{"formula": "tetragonal Mn₂Sb", "experiment": "ordered moment 3.87 μB (Cu2Sb type, for Mn, Mn II site)", "xc": "r2SCAN meta-GGA", "remark": "not the ground state", "average DOS within approximately ±0.4 eV of the Fermi level [states/eV per atom]": 0.581, "spin polarisation in the vicinity of the Fermi level [%]": -34.44, "max. atomic spin moment ms [μ_B]": 3.955}
{"formula": "AlB2-type TaB2", "sg": "P6/mmm", "case": "Nb substituting for Ta, under +0.75% of biaxial strain in the (0001) plane, 1 in 8", "xc": "PET-MAD-S 1.6 (machine-learned potential)", "substitutional energy [eV]": -0.2}
{"formula": "W₃Ti₂SiC₆", "sg": "No. 189", "xc": "MACE-MPA-0 (machine-learned potential)", "mean atomic volume [Å³/atom]": 12}
{"formula": "gamma-Mg₂SiO₄", "experiment": "Mg2SiO4 (forsterite, olivine, Pnma): band gap 8.8 eV (approximate)", "xc": "HSE06@PBE", "calculated bandgap energy [eV]": 7.0}
{"formula": "NbWS₂Se₂", "sg": "No. 156", "xc": "DFT-LDA", "remark": "doubtful", "average DOS within approximately ±0.4 eV of the Fermi level [states/eV per atom]": 0.385}
{"formula": "(110)-oriented tetragonal GeS₂ surface", "sg": "No. 122", "case": "9.8 Å thin film", "xc": "PET-OMAD-S (machine-learned potential)", "specific surface energy [J m-2]": 0.6}
{"formula": "(010)-oriented TiNbO₄ surface", "sg": "No. 65", "case": "13.4 Å thin film", "xc": "MACE-MPA-0 (machine-learned potential)", "specific surface energy [J m-2]": 0.4}
{"formula": "4H-Ag", "sg": "P63/mmc", "case": "neutral Ag vacancy (site 2 of 2), 36-atom cell, from the pure elements", "xc": "SCC-DFTB (tight binding)", "formation enthalpy [eV]": 1.3}
{"formula": "GeSb2Te4", "sg": "R3m", "case": "neutral O interstitial, 28-atom cell, from the pure elements", "xc": "MACE-MPA-0 (machine-learned potential)", "remark": "doubtful: it includes the strain energy of another functional's geometry", "formation enthalpy [eV]": -1.0}
{"formula": "Cd₃SSe₂", "sg": "No. 8", "case": "neutral cadmium vacancy defect (site 4 of 6), pure-element reservoirs, 36-atom supercell", "xc": "MACE-MPA-0+D3(BJ) (machine-learned potential)", "formation enthalpy [eV]": 2.2}
{"formula": "SnGeS₂Se₂", "sg": "No. 8", "case": "isolated sheet, 1L nanosheet", "xc": "PBE+D3(BJ)", "cleaving energy [J m-2]": 0.4}
{"formula": "(001)-oriented InTe surface", "sg": "No. 225", "case": "9.4 Å thin film", "xc": "revPBE", "average DOS within approximately ±0.2 eV of the Fermi level [states/eV per atom]": 0.457}
{"formula": "Hf3SeS5", "case": "sheet", "xc": "DFT (PBEsol)", "ionization energy [eV]": 6.8}
{"formula": "MnAu2", "sg": "I4/mmm", "case": "(001) surface, 12.9 Å film", "xc": "DFT (PBEsol)", "work function Φ [eV]": 4.9}
{"formula": "ordered Si₀.₈₇₅Ge₀.₁₂₅", "sg": "No. 215", "xc": "DFT (PBEsol)", "maximum zone-centre phonon frequency ω_max of the modelled cell [cm-1]": 497.9, "mixing enthalpy (reference states: Ge and Si, both in space group Fd3̄m) [meV/atom]": 4.089}
{"formula": "W₂Mo₂Se₃STe₄", "case": "isolated sheet", "xc": "DFT (PBE)", "remark": "doubtful", "ionization energy [eV]": 5.5}
{"formula": "MgZr2O5", "sg": "Cmcm", "xc": "SevenNet-0+D3(BJ) (machine-learned potential)", "E_form [eV atom⁻¹]": -3.2}
{"formula": "GaAl4PAs4", "sg": "R3m", "case": "(11-20) surface, 6.0 Å film", "xc": "DFT (PBE)", "specific surface energy [J m-2]": 0.7}
{"formula": "ZrTiSe₂Te₂", "case": "neutral selenium vacancy defect (next to 1 Ti and 2 Zr) in a sheet, cell size N_atoms = 36", "xc": "DFT (PBE)", "z_max − z_min of the atomic positions [Å]": 3.605, "average outward breathing displacement of the defect's nearest neighbours [Å]": 0.448, "maximum atomic displacement in the host lattice [Å]": 0.457}
{"formula": "auricupride (AuCu₃)", "xc": "WC", "average DOS within approximately ±0.4 eV of the Fermi level [states/eV per atom]": 0.280}
{"formula": "In2NP", "sg": "P3m1", "xc": "DFT (PBEsol)", "E_form [eV atom⁻¹]": 0.1}
{"formula": "Li₂MgAg₄Cd", "sg": "No. 166", "case": "indium incorporated on the cadmium sublattice, 1 out of 4", "xc": "DFT (PBE)", "lattice parameter a [Å]": 4.647, "lattice parameter c [Å]": 22.74, "⟨dNN⟩ (dopant site, 8-fold coordination) [Å]": 2.873, "lattice volume change on a per-atom basis [%]": 0.193}
{"formula": "Li₂TaNbS₆", "sg": "No. 146", "xc": "DFT (PBE)", "E_form [eV atom⁻¹]": -0.9}
{"formula": "hexagonal La₂O₃", "sg": "No. 164", "case": "neutral lanthanum vacancy defect, cell size N_atoms = 30", "xc": "DFT (PBEsol)", "max. atomic spin moment ms [μ_B]": 0.244}